crystal & symmetry & system & functional & remark & result \\
\hline
2H-MoS2 & P63/mmc & Na on Mo's site & G0W0@r²SCAN + r²SCAN+rVV10 relaxation energies & a charge may not be stable; a lower state may be missing; an unsure finite-size correction; a doubtful quasiparticle; not converged with the cell's size; not checked against measurements & transition level above valence band (-2/-3) 1.52 eV \\
LaRuGe & P4/nmm & r2SCAN structure & LAK + Boltzmann transport with a constant mean free path & the same calculation in r2SCAN missed its lab check & apparent carrier density from the size of the mean Hall coefficient at 295 K 3.53 ×10²² cm⁻³; Hall mobility at 295 K per nm of mean free path 1.09 cm²/(V s) \\
the gas-phase reaction MoO2(Me-amd)2 → MoO(Me-amd)2 + O & - & Me-amd: N,N'-dimethylacetamidinato & CCSD(T)//PBE0-D3(BJ) & not checked against measurements & bond dissociation enthalpy at 298 K 498.3 kJ/mol \\
gaseous Sn(SiMe3)Cl3 & - & name: trichloro(trimethylsilyl)tin & binary-encounter-Bethe (BEB) theory on Hartree-Fock orbitals with an ωB97M-V threshold & not checked against measurements & total electron-impact ionization cross section at 10 eV 0.0314 Å²; total electron-impact ionization cross section at 12 eV 0.387 Å²; total electron-impact ionization cross section at 15 eV 2.68 Å²; total electron-impact ionization cross section at 20 eV 8.42 Å²; total electron-impact ionization cross section at 30 eV 16.4 Å²; total electron-impact ionization cross section at 50 eV 22.7 Å² \\
the Cu adatom on Al/Cu-terminated C2/m CuAl(20-1) & - & top atoms shifted to the lowest form found in the cut's own cell, cell with β = 125° & RPBE & not checked against measurements; this form of the face wouldn't be stable in equilibrium & effective formation energy (against the bulk, stoichiometric crystal at 300 °C) 0.52 eV \\
Si$_3$H$_8$* → SiH$_3$SiH$_2$* + SiH$_3$* on the Si-terminated TiSi(210) surface (b < c < a) & - & - & rev-vdW-DF2 & this method missed its lab check; an adsorbate has partly split; it probably has a faster way to split & activation barrier from the adsorbed reactant 0.19 eV \\
RuSi & Pm$\bar{3}$m, #221 & - & PBEsol on rescaled r²SCAN geometries & - & bulk density of states at the Fermi level 0.129 states/(eV atom) \\
bulk SiGe (F-43m) in which 3.12% of the germanium sites are occupied by nitrogen (impurity density 7.3×10²⁰ cm⁻³) & - & ordered alloy, periodic array of neutral dopants, at the undoped r2SCAN lattice, site symmetry 3m, no spin-orbit coupling & LAK on r²SCAN geometries & not checked against measurements & magnetic moment per dopant 1 μB; magnetic moment on N 0.06 μB; magnetic moment on N's neighbors 0.27 μB \\
bilayer of α-In2Se3-type Ga2S3 (fourfold side down) on α-In2Se3-type Ga2S3 (fourfold side up) sliding from AcBbA BaAcB to AcBbA CbBaC stacking & - & sites lettered from the bottom, anions in capitals & DFT-LDA & not checked against measurements & lattice constant (fixed at the lone layer's) 3.554 Å; peak interlayer shear stress (out of AcBbA CbBaC stacking) 325 MPa \\
the reaction CH3CCH* → CH3CC* + H* on Si-terminated hexagonal MoSi2(10-11) & - & - & harmonic transition-state theory on rev-vdW-DF2 & this method missed its lab check on barriers; a much lower path may exist & log10 of the forward rate constant in s⁻¹ (200 °C) -1.1; log10 of the forward rate constant in s⁻¹ (300 °C) 1.4; log10 of the forward rate constant in s⁻¹ (400 °C) 3.2; log10 of the backward rate constant in s⁻¹ (300 °C, per site at unit coverages) 2.5; log10 of the reaction probability per collision from the gas (300 °C) 0.0 \\
amorphous-phase AlF$_3$ & - & reaction AlH* + F* + H2(g) → AlH2* + HF(g) at a top Al atom (originally bonded to 5 F), 1.39 nm² cell & RPBE//r²SCAN+rVV10 & not checked against measurements; a state may be metastable; one site of one small amorphous model & reaction energy of the ligand's uptake 1.80 eV \\
amorphous mixed oxide of indium, gallium and zinc in the atomic proportions 5:1:6 & - & O atom (of a hydroxyl; neighbours In at 2.15 Å (which has 6 O), In at 2.19 Å (6 O), In at 2.37 Å (5 O); H at 0.971 Å; 0.97 Å from the defect) at interstitial H (charge +1; as a hydroxyl; nearest metals In at 2.6 Å, In at 2.6 Å, In at 2.7 Å, In at 2.8 Å and Zn at 3.5 Å) & r²SCAN ΔSCF & a learned potential made the glass; includes a lasting rearrangement of the glass; without the cell's charged background, about 0.2 eV higher per unit of positive charge & core-level O 1s binding-energy shift (relative to its element's mean in the defect-free film) 1.81 eV \\